DFT results

[r2SCAN] MoNb2O6 (P21/c): atomic volume = 11.5 Å3/atom